Computed values

Calculations on N on O's site next to S on O's site in monoclinic HfO2 [P21/c] with HSE06 (remark: N_O–S_O(+5) may not be converged; the host may rearrange around N_O(+3); a level of N_O–S_O may be missing) yield a binding energy E_b (N_O••• + S_O•• ⇌ (N_O-S_O)•••••, positive means attraction) of 2.09 eV.
Calculations on the complex formed by antisite As on the B sublattice and a Be dopant on a B site in c-BAs with HSE06 yield a binding energy E_b (As_B•• + Be_B′ ⇌ (As_B-Be_B)•, positive means attraction) of 0.91 eV, a binding energy E_b (As_B• + Be_B′ ⇌ (As_B-Be_B)×, positive means attraction) of 0.52 eV and a binding energy E_b (As_B× + Be_B′ ⇌ (As_B-Be_B)′, positive means attraction) of 0.18 eV.
Calculations on the complex formed by a P dopant on a Si site and a vacant O site in HfSiO₄ [I4₁/amd] with HSE06 yield a binding energy E_b (P_Si• + Va_O•• ⇌ (P_Si-Va_O)•••, positive means attraction) of -0.88 eV, a binding energy E_b (P_Si• + Va_O× ⇌ (P_Si-Va_O)•, positive means attraction) of 1.09 eV, a binding energy E_b (P_Si′ + Va_O× ⇌ (P_Si-Va_O)′, positive means attraction) of 1.05 eV and a binding energy E_b (P_Si′ + Va_O′′ ⇌ (P_Si-Va_O)′′′, positive means attraction) of 1.97 eV.
With PBE0, we obtain for the complex formed by a Mg dopant on a Ga site and a vacant O site in β-Ga₂O₃ [C2/m] a binding energy E_b (Mg_Ga′ + Va_O•• ⇌ (Mg_Ga-Va_O)•, positive means attraction) of 0.79 eV and a binding energy E_b (Mg_Ga′ + Va_O× ⇌ (Mg_Ga-Va_O)′, positive means attraction) of 0.27 eV.
Calculations on the complex formed by an Al dopant on a Ga site and a N dopant on an O site in InGaZnO₄ [P2/m] (compositionally ordered alloy) with r²SCAN (remark: Al_Ga–N_O(+4) has rearranged away from the named sites; Al_Ga–N_O(+4) may not be converged; N_O(+4) may not be converged) yield a binding energy E_b (Al_Ga× + N_O•••• ⇌ (Al_Ga-N_O)••••, positive means attraction) of -0.01 eV.
With r²SCAN, we obtain for the complex formed by a K dopant on a Sn site and a vacant Sn site in alpha-SnO [P4/nmm] a binding energy E_b (K_Sn′ + Va_Sn′′ ⇌ (K_Sn-Va_Sn)′′′, positive means attraction) of -0.14 eV.
Calculations on the complex formed by a Te dopant on an As site and a vacant As site in cubic GaAs with HSE06 (remark: the host may rearrange around Te_As–v_As(0); Te_As–v_As can rearrange into a lower defect; v_As can rearrange into a lower defect) yield a binding energy E_b (Te_As• + Va_As′ ⇌ (Te_As-Va_As)×, positive means attraction) of 0.63 eV.
With r²SCAN, we obtain for Hf on Y's site next to a vacancy of Y in cubic Y2O3 [Ia-3] (remark: the host may rearrange around Hf_Y–v_Y(+2); the host may rearrange around v_Y(+1)) a binding energy E_b (Hf_Y• + Va_Y• ⇌ (Hf_Y-Va_Y)••, positive means attraction) of 0.06 eV.
Calculations on the complex formed by a W dopant on a Hf site and an Y dopant on a Zr site in HfZrO₄ [Pc] (compositionally ordered alloy) with r²SCAN (remark: some electrons of W_Hf–Y_Zr(-5) may be the host's own; some electrons of W_Hf(-4) may be the host's own) yield a binding energy E_b (W_Hf′′′′ + Y_Zr′ ⇌ (W_Hf-Y_Zr)′′′′′, positive means attraction) of -0.35 eV.
Calculations on the complex formed by an Al dopant on a Si site and a N dopant on an O site in low quartz (SiO₂) with HSE06 yield a binding energy E_b (Fermi level in the middle of the gap, positive means attraction) of -0.33 eV, a binding energy E_b (Fermi level at the conduction band minimum, positive means attraction) of -2.04 eV and a binding energy E_b (neutral pair from neutral constituents, positive means attraction) of 1.60 eV.
Calculations on the complex formed by a N dopant on an O site and interstitial Li in wurtzite ZnO [P6₃mc] with HSE06 yield a binding energy E_b (Fermi level in the middle of the gap, positive means attraction) of 0.58 eV, a binding energy E_b (Fermi level at the conduction band minimum, positive means attraction) of 0.70 eV and a binding energy E_b (neutral pair from neutral constituents, positive means attraction) of 1.84 eV.
Calculations on the complex formed by an As dopant on a N site and a Mg dopant on a Ga site in wurtzite GaN with HSE06 (remark: As_N–Mg_Ga(+3) has rearranged away from the named sites; As_N–Mg_Ga can rearrange into a lower defect) yield a binding energy E_b (Fermi level at the valence band maximum, positive means attraction) of 1.90 eV.